Computed values

C5H4N2O3S2 (P-1), pressurized to 0.5 GPa by r2SCAN+D3(BJ) (remark: without LO-TO splitting) → highest optical phonon frequency at Γ 3553 cm-1
Li2MnGeSe4 (I-42m) by DFT-r2SCAN → single-crystal elastic constant C44 18.02 GPa, maximum site-projected spin moment 4.451 Bohr magnetons, Poisson's ratio (Hill) 0.318, longitudinal sound speed in the polycrystalline material 3.868 km/s, speed of sound (shear waves, polycrystal) 1.997 km/s, θ_D from the mean sound velocity 231.6 K
IrPtCo6Si4 (Pm), +1% biaxial strain in (001), no Poisson relaxation by DFT-r2SCAN → total magnetic moment per atom 0.40 μB per atom
antiperovskite Ba3SnO (Pm-3m), biaxially strained by +1.2% in the (110) plane by mBEEF → energy difference ΔE with respect to the unstrained lattice 1.867 meV atom⁻¹, mean biaxial stress (tension positive) 0.946 GPa
magnesium scandium selenide (I-4) by DFT-PBEsol → static relative permittivity 8.7
FeCu7 (I4/mmm) by DFT-PBEsol → calculated band gap E_g 0.00 eV
La4RhAg2In (R-3m), +1% biaxial strain in the (0001) plane by PBEsol+DMFT → calculated band gap E_g 0.00 eV
BaHfP2 (R-3m) by DFT-HSE06 → average volume per atom 24.5 Å^3/atom
CdCoF5 (Immm), under +3.6% shear between [010] and [001] by DFT-r2SCAN → calculated band gap E_g 0.86 eV
FePt5Zn4 (P4/mmm) by rVV10 → average volume per atom 14.8 Å^3/atom
Mn2AlPt (P4/mmm) by DFT-PBEsol (remark: not the ground state) → density of states within about 0.2 eV of the Fermi energy 0.787 states/eV per atom, avg. Fermi velocity v_F 3.455 10⁵ m/s, spin polarization P close to the Fermi level -0.02 %, polycrystalline shear modulus in the Voigt-Reuss-Hill approximation 83.41 GPa, Young's modulus (Voigt–Reuss–Hill average) 217.0 GPa, single-crystal elastic constant C11 234.5 GPa
K3SeO4F (I4/mcm) by DFT-r2SCAN → length of lattice vector a 7.276 Å, lattice parameter c 11.45 Å, density ρ 3.061 g/cm³, average nearest-neighbor distance 2.122 Å
Ti3Co2NiSi3 (Cm), biaxially strained by -0.75% in the (001) plane by DFT-r2SCAN → length of lattice vector a 13.05 Å, unit-cell parameter b 3.783 Å, lattice parameter c 5.721 Å, density ρ 5.237 g/cm³, average nearest-neighbor distance 2.350 Å, shortest Co nearest-neighbour distance 2.310 Å
TaRu4Au (F-43m), on the lattice of TaFe4Au by DFT (LDA) → density of states within about 0.2 eV of the Fermi energy 0.955 states/eV per atom
Ta4Nb7 (P-1) by DFT-PBEsol → density of states within about 0.4 eV of the Fermi energy 1.395 states/eV per atom
Mn2Au3 (I4/mmm), biaxially strained by +1% in the (001) plane by rSCAN → density of states within about 0.2 eV of the Fermi energy 0.353 states/eV per atom, spin polarization P close to the Fermi level -19.61 %, maximum site-projected spin moment 4.145 Bohr magnetons